{"formula": "rutile SnO2", "sg": "P42/mnm", "case": "In on Sn's site, charge 0, spin 1/2, about Cs symmetry, nucleus: Sn with 6 O at 2.04 to 2.07 Å, 4.74 Å from the atom with the most spin", "xc": "DD-PBE0 on HSE06 geometries", "remark": "the isotropic part lacks core polarization", "¹¹⁹Sn isotropic hyperfine parameter [MHz]": 11.6, "¹¹⁹Sn dipolar hyperfine coupling T (A∥ = a_iso + 2T) [MHz]": 0.34}